{"formula": "gas-phase ion-pair formation e⁻ + LaEt2(OH) → LaEt(OH)⁺ (rearranged) + C2H5⁻ + e⁻", "xc": "CCSD(T)//ωB97X-D3(BJ)", "remark": "not checked against measurements", "thermochemical threshold energy at 0 K [eV]": 7.55}
{"formula": "the gas-phase dissociative ionization e⁻ + NbCl4(OSiMe3) → NbCl4 + OSiMe3⁺ (rearranged) + 2 e⁻", "xc": "r2SCAN-D4//ωB97X-D3(BJ)", "remark": "not checked against measurements", "thermochemical threshold energy at 0 K [eV]": 10.21}
{"formula": "gas-phase dissociative electron attachment e⁻ + BMe2(OPh) → BMe2 + OPh⁻", "xc": "r2SCAN-D4//ωB97X-D3(BJ)", "remark": "not checked against measurements", "thermochemical threshold energy at 0 K [eV]": 2.56}
{"formula": "SbCl(NiPr2) + Cl⁻ channel of DEA to gaseous SbCl2(NiPr2)", "xc": "ωB97M-V//ωB97X-D3(BJ)", "remark": "not checked against measurements", "thermochemical threshold energy at 0 K [eV]": -0.07}
{"formula": "Cl atom elimination from TaFCl4 upon gas-phase electron capture to leave the TaFCl3⁻ anion", "xc": "CCSD(T)//ωB97X-D3(BJ)", "remark": "not checked against measurements", "thermochemical threshold energy at 0 K [eV]": 1.77}
{"formula": "gas-phase dissociative ionization e⁻ + AlH2(SMe) → AlH2 + SMe⁺ (rearranged) + 2 e⁻", "xc": "PBE0-D3(BJ)//ωB97X-D3(BJ)", "remark": "not checked against measurements", "thermochemical threshold energy at 0 K [eV]": 11.76}
{"formula": "the gas-phase dissociative electron attachment e⁻ + Mn(OH)(CO)3 → Mn(CO)3⁻ + OH", "xc": "CCSD(T)//ωB97X-D3(BJ)", "remark": "not checked against measurements; some of this molecule's thresholds have a large triples correction; a ground state's spin is unsure", "thermochemical threshold energy at 0 K [eV]": 3.44}
{"formula": "the gas-phase dissociative ionization e⁻ + Ni(vtms)(CO)3 → Ni(CO)3⁺ + SiMe3(vinyl) + 2 e⁻", "case": "vtms: vinyltrimethylsilane", "xc": "PBE0-D3(BJ)//ωB97X-D3(BJ)", "remark": "not checked against measurements; the double hybrid and the other functionals disagree", "thermochemical threshold energy at 0 K [eV]": 8.65}
{"formula": "gas-phase dissociative ionization e⁻ + VHEt3 → VEt3 + H⁺ + 2 e⁻", "xc": "B2GP-PLYP-D3(BJ)//ωB97X-D3(BJ)", "remark": "not checked against measurements", "thermochemical threshold energy at 0 K [eV]": 15.84}
{"formula": "gas-phase dissociative ionization e⁻ + WCl5(NHtBu) → WCl5 + NHtBu⁺ (rearranged) + 2 e⁻", "xc": "B2GP-PLYP-D3(BJ)//ωB97X-D3(BJ)", "remark": "not checked against measurements", "thermochemical threshold energy at 0 K [eV]": 7.47}
{"formula": "the gas-phase dissociative ionization e⁻ + In(NH2)(NHtBu)2 → In(NHtBu)2⁺ + NH2 + 2 e⁻", "xc": "r2SCAN-D4//ωB97X-D3(BJ)", "remark": "not checked against measurements", "thermochemical threshold energy at 0 K [eV]": 8.74}
{"formula": "the gas-phase dissociative ionization e⁻ + AlCl2(dmp) → AlCl2⁺ + dmp + 2 e⁻", "case": "dmp: 3-dimethylaminopropyl", "xc": "CCSD(T)//ωB97X-D3(BJ)", "remark": "not checked against measurements", "thermochemical threshold energy at 0 K [eV]": 12.67}